Computed values

compound & space group & system & method & remark & result \\
\hline
lithium platinum hydride Li2PtH6 & Fm-3m & (111) face, 15.3 Å thick layer & HSE06 hybrid DFT & - & film thickness (nucleus to nucleus) 13.53 Å; minimum interatomic distance 1.623 Å \\
KNaPH & P3m1 & (11-20) face, 12.4 Å thick layer & HSE06 hybrid DFT & - & film thickness (nucleus to nucleus) 10.82 Å; minimum interatomic distance 1.439 Å \\
Fr5HF4 & I4/m & (100) surface, 9.7 Å film & HSE06 hybrid DFT & - & film thickness (nucleus to nucleus) 8.826 Å; minimum interatomic distance 2.845 Å \\
francium palladium hydride Fr2PdH6 & Fm-3m & (110) face, 6.4 Å thick layer & HSE06 hybrid DFT & - & film thickness (nucleus to nucleus) 5.040 Å; minimum interatomic distance 1.603 Å \\
wurtzite CuH & - & (11-20) face, 8.5 Å thick layer & DFT (PBEsol) & - & film thickness (nucleus to nucleus) 7.421 Å; minimum interatomic distance 1.660 Å \\
AlTiSiN & P6_3mc & (11-20) face, 7.1 Å thick layer & r2SCAN meta-GGA & doubtful: a label or description may not fit the structure that was computed & film thickness (nucleus to nucleus) 6.384 Å \\
sodium lead iridium hydride NaPbIrH6 & F-43m & (110) face, 7.8 Å thick layer & HSE06 hybrid DFT & - & film thickness (nucleus to nucleus) 7.421 Å; minimum interatomic distance 1.642 Å \\
magnesium mercury sulfide MgHgS2 & Cm & (010) face, 9.4 Å thick layer & DFT (PBEsol) & doubtful: the cell's symmetry or starting geometry may have kept it from a lower structure & film thickness (nucleus to nucleus) 8.004 Å \\
BaH4O2Br2 & C2/c & (001) face, 7.6 Å thick layer & HSE06 hybrid DFT & - & film thickness (nucleus to nucleus) 7.649 Å; minimum interatomic distance 0.963 Å \\
Y2SSeH2 & P-3m1 & (11-20) face, 5.6 Å thick layer & HSE06 hybrid DFT & - & film thickness (nucleus to nucleus) 4.306 Å; minimum interatomic distance 2.022 Å \\
Cs3H2F & I4/mmm & (100) face, 6.5 Å thick layer & HSE06 hybrid DFT & - & film thickness (nucleus to nucleus) 4.336 Å; minimum interatomic distance 2.951 Å \\
sodium hydride NaH & Fm-3m & (001) face, 9.6 Å thick layer & r2SCAN meta-GGA & - & film thickness (nucleus to nucleus) 7.213 Å; minimum interatomic distance 2.388 Å \\
BaHAt & P4/nmm & (100) face, 14.2 Å thick layer & HSE06 hybrid DFT & - & film thickness (nucleus to nucleus) 12.37 Å; minimum interatomic distance 2.567 Å \\
CsHO & Pnma & (100) face, 8.8 Å thick layer & HSE06 hybrid DFT & - & film thickness (nucleus to nucleus) 8.307 Å; minimum interatomic distance 0.960 Å \\
Cs2SiH2F4 & C2/m & (010) surface, 5.9 Å film & r2SCAN meta-GGA & - & film thickness (nucleus to nucleus) 4.619 Å; minimum interatomic distance 1.524 Å \\
sodium calcium bismuth hydride NaCa3Bi2H & Immm & (100) face, 6.9 Å thick layer & r2SCAN meta-GGA & - & film thickness (nucleus to nucleus) 6.187 Å; minimum interatomic distance 2.299 Å \\
molybdenum vanadium oxide Mo2VO6 & P4_2/mnm & (001) face, 12.5 Å thick layer & r2SCAN meta-GGA & doubtful: the cell's symmetry or starting geometry may have kept it from a lower structure & film thickness (nucleus to nucleus) 11.43 Å; minimum interatomic distance 1.857 Å \\
CsBH4 & F-43m & (001) face, 3.6 Å thick layer & HSE06 hybrid DFT & - & film thickness (nucleus to nucleus) 1.435 Å; minimum interatomic distance 1.231 Å \\
Na2ZnPH & P21/m & (100) surface, 6.0 Å film & HSE06 hybrid DFT & - & film thickness (nucleus to nucleus) 4.559 Å; minimum interatomic distance 1.731 Å \\
BaHOBr & Pnma & (010) face, 10.8 Å thick layer & r2SCAN meta-GGA & - & film thickness (nucleus to nucleus) 11.25 Å; minimum interatomic distance 0.962 Å \\
magnesium nickel hydride MgNi2H3 & Cmce & (110) face, 4.0 Å thick layer & r2SCAN meta-GGA & - & film thickness (nucleus to nucleus) 3.216 Å; minimum interatomic distance 1.573 Å \\
HCoO2 & R-3m & (10-10) surface, 5.8 Å film & r2SCAN meta-GGA & - & film thickness (nucleus to nucleus) 5.670 Å; minimum interatomic distance 0.974 Å \\
CsNaPH & P3m1 & (11-20) face, 15.2 Å thick layer & HSE06 hybrid DFT & - & film thickness (nucleus to nucleus) 13.58 Å; minimum interatomic distance 1.438 Å \\
SrBeSbH & P3m1 & (11-20) face, 12.6 Å thick layer & HSE06 hybrid DFT & - & film thickness (nucleus to nucleus) 12.48 Å; minimum interatomic distance 1.411 Å \\
K2MgH3F & Immm & (010) surface, 10.1 Å film & HSE06 hybrid DFT & - & film thickness (nucleus to nucleus) 8.213 Å; minimum interatomic distance 1.979 Å \\
cesium palladium hydride Cs2PdH2 & Pnnm & (001) face, 8.1 Å thick layer & HSE06 hybrid DFT & - & film thickness (nucleus to nucleus) 5.496 Å; minimum interatomic distance 1.682 Å \\
Cs4TeHI & I4mm & (100) face, 14.1 Å thick layer & DFT (PBEsol) & - & film thickness (nucleus to nucleus) 12.20 Å; minimum interatomic distance 2.865 Å \\
barium gold silicide BaAu3Si & R3m & (11-20) face, 6.8 Å thick layer & r2SCAN meta-GGA & doubtful: the cells may differ in a second way, such as a distortion that only some of them made, so their differences needn't come from the stated change & film thickness (nucleus to nucleus) 6.477 Å; minimum interatomic distance 2.401 Å \\
KHBr2 & I4/mcm & (100) face, 10.9 Å thick layer & HSE06 hybrid DFT & - & film thickness (nucleus to nucleus) 9.968 Å; minimum interatomic distance 1.539 Å \\
Mg-Sc-Hf compound MgSc2Hf & R-3m & (10-10) face, 3.7 Å thick layer & r2SCAN meta-GGA & doubtful: a label or description may not fit the structure that was computed & film thickness (nucleus to nucleus) 3.475 Å \\
strontium platinum hydride SrPtH4 & Immm & (001) face, 10.5 Å thick layer & HSE06 hybrid DFT & - & film thickness (nucleus to nucleus) 9.484 Å; minimum interatomic distance 1.637 Å \\
In-Sn compound In2Sn5 & Immm & (100) face, 5.0 Å thick layer & DFT (PBEsol) & doubtful: the cell's symmetry or starting geometry may have kept it from a lower structure & film thickness (nucleus to nucleus) 3.259 Å \\